compound; space group; system; functional; remark; result; measured
Cd2Cu4Ga4NaZn; P4/mbm; (212) surface plane; DFT-r2SCAN; -; surface energy 0.9 J/m^2; -
CsCl-type ruthenium monosilicide; -; (100) surface plane; DFT-PBEsol; -; surface energy 2.2 J/m^2; -
BeMgTe2; I-42d; -; DFT-HSE06; -; "calculated smallest valence-to-conduction band separation at the same k-point 2.90 eV; calculated SOC-corrected band gap 2.62 eV"; -
Ge6Sn; R-3; (3-1-24) surface plane; r2SCAN+rVV10; -; surface energy 1.2 J/m^2; -
Mo36N19; Cm; -; DFT-r2SCAN; -; "energy above the convex hull of competing phases 19 meV per atom; electronic DOS g(EF) 0.45 per eV per atom"; -
Pt2ScZn; Fm-3m; -; DFT-r2SCAN; -; "crystallographic density Dx 13.11 g/cc; energy above the convex hull of competing phases 62 meV per atom; cohesive energy of the solid 5.20 eV per atom; electronic DOS g(EF) 0.45 per eV per atom"; -
AlB2LuO6; R-3; -; DFT-HSE06; -; calculated energy gap 7.8 eV; -
GdGe38NaS32Se8; P1; -; DFT-HSE06; -; calculated energy gap 1.6 eV; -
rock-salt chromium mononitride; Fm-3m; (210) surface plane; DFT-r2SCAN; -; surface energy 2.5 J/m^2; -
AuMgNaO4Sn; P21/c; -; DFT-HSE06; -; calculated energy gap 1.7 eV; -
pyrite-type CdSe2; Pa-3; -; r2SCANh; -; calculated energy gap 1.6 eV; -
Rb2NaGdH6; Fm-3m; -; r2SCAN+rVV10; -; mean atomic volume 18 Å³ per atom; -
Mg2SeTe; I-42d; substitutional arsenic impurity at the selenium site; the study of a defect (r2SCAN, along one configuration coordinate); -; "width of the acceptor-related luminescence band at room temperature 0.38 eV; HR factor of the defect 14.9"; -
SrLaAlO4 (LSAO); I4mm; oxygen vacancy; the study of a defect (r2SCAN, against HSE06's band edges); -; O vacancy formation energy under O-poor conditions with the Fermi level at mid-gap -1.59 eV; -
C2HfZr; R-3m; species: O2; DFT-r2SCAN; -; "energy released on O2 uptake 9.23 eV per molecule; O2 mass uptake (step 1) 10.9 %"; -
Be15Se17; Cmm2; -; r2SCAN+rVV10; -; magnetic moment 0.0 Bohr magnetons per atom; -
Mn2TcV3; Cmmm; -; DFT-r2SCAN; -; calculated energy gap 0.0 eV; -
AlO12P3W; R-3; -; DFT-r2SCAN; -; ΔEf -2.5 eV per atom; -
Ba7F48Ir8Zn; P1; -; DFT-HSE06; -; calculated energy gap 1.9 eV; -
BiInF8; P-1; (001) surface; DD-RSH-CAM, as a correction to r2SCAN+rVV10; -; "E_vac − E_VBM (DD-RSH-CAM) 14.83 eV; DD-RSH-CAM electron affinity 6.71 eV"; -
Br4CdPb; P212121; -; r2SCAN+rVV10; -; ΔEf -1.0 eV per atom; -
GaIn2Ni2; P-3m1; (11-20) surface plane, no spin; DFT-r2SCAN; -; work function φ 4.5 eV; -
BaLa2Te4; I-42d; -; r2SCAN+rVV10; -; "crystallographic density Dx 6.40 g/cc; energy above the convex hull of competing phases -9 meV per atom; cohesive energy of the solid 4.92 eV per atom"; -
TlAg16Ga7B8O32; I-4; (110) surface; DFT-r2SCAN; -; surface energy 0.8 J/m^2; -
Al3LaO12Sn2Sr2; I41/acd; -; r2SCAN+rVV10; -; ΔEf -3.0 eV per atom; -
LiFePO4 (lithium ferrophosphate); Pnma; -; DFT-HSE06; -; "calculated smallest valence-to-conduction band separation at the same k-point 4.19 eV; crystallographic density Dx 3.60 g/cc; energy above the convex hull of competing phases -7 meV per atom"; density = 3.58 g/cm³ (triphyline, Fe end member, specific gravity)
Pd6Sn9Zr5; R3m; -; DFT-r2SCAN; -; "crystallographic density Dx 7.78 g/cc; energy above the convex hull of competing phases 59 meV per atom; cohesive energy of the solid 4.76 eV per atom; electronic DOS g(EF) 0.14 per eV per atom"; -
Ta2N (tantalum heminitride); P-3m1; no spin; DFT-r2SCAN; -; mean atomic volume 13 Å³ per atom; -
CaO4Sr3; Pm-3m; (100) surface plane; r2SCAN+rVV10; from the mean of two faces 0.6 eV apart; "depth of the conduction band minimum below the vacuum level in semilocal DFT 0.19 eV; E_vac − E_VBM (semilocal DFT) 3.96 eV"; -
Hg2Co12Si16O41Cl8; Cm; -; r2SCAN+U+rVV10; -; mean atomic volume 17 Å³ per atom; -
Co2FeSi3; Pnma; -; DFT-r2SCAN; -; magnetic moment 0.0 Bohr magnetons per atom; -
Cs7SbTe2; P21/m; -; DFT-HSE06; -; "calculated smallest valence-to-conduction band separation at the same k-point 1.17 eV; calculated SOC-corrected band gap 0.95 eV"; -